First-principles data

At the PBEsol level, the (10-10) surface of TiMoN2 (P-3m1) (9.8 Å film) shows a work function of 4.28 eV.

According to LDA, the (010) surface of Ga (Cmce) (11.5 Å film) has a work function of 4.62 eV. In experiments on Ga (Cmce), the work function is 4.25 eV.